Simulation summary

Compound, Symmetry, System, Theory, Result
KNaGdTaO5, P4/nmm, -, r2SCAN meta-GGA, mean on site force constant (K) 33 N/m; mean on site force constant (Na) 83 N/m; mean on site force constant (Gd) 181 N/m; mean on site force constant (Ta) 698 N/m; mean on site force constant (O) 206 N/m
CoAl4B2O10, "P2_1/c, #14", at a temperature of 600 K, r2SCAN+U, lattice thermal conductivity (a) 5.6 W/(m K); lattice thermal conductivity (b) 7.1 W/(m K); lattice thermal conductivity (c) 5.3 W/(m K)
V3S2, "I4/mmm, #139", -, r2SCAN+rVV10, nearest neighbours (V–S) 2.40 Å
AuScS2, "R3m, #160", -, r2SCAN meta-GGA, refractive indices for light polarised (across c) 3.017; refractive indices for light polarised (along c) 3.384